Task: estimate the vdW-DF2 result for Cd1 Cu1 O6 Se2 in P2₁/c, No. 14.
Answer: unit-cell parameter a 7.798 Å, unit-cell edge length b 10.841 Å, cell length c 7.449 Å and lattice parameter β 94.11 °

Q: What does r2SCAN+rVV10 give for Br2 Zn1 in I4₁/acd, No. 142?
A: The unit-cell parameter a is 11.204 Å and the cell length c is 21.837 Å.
Experimentally, it has a = 11.434, c = 21.8 Å.